Computed values

## SnO2 (P42/mnm) with Mo on 4.17% of the Sn sites (1.1×10²¹ cm⁻³), periodic array of neutral dopants, at the undoped r2SCAN lattice, no spin-orbit coupling
r²SCAN results
remark: not checked against measurements; dopant states pin the Fermi level, so the carrier count is an estimate
calculated mean energy of the majority-spin Mo d level in the gap (above the valence band edge): 1.27 eV
calculated bottom of the majority-spin Mo d level in the gap (above the valence band edge): 1.26 eV
calculated top of the majority-spin Mo d level in the gap (above the valence band edge): 1.27 eV
filling of the majority-spin Mo d level in the gap: 100 %
share on Mo of the majority-spin Mo d level in the gap: 76 %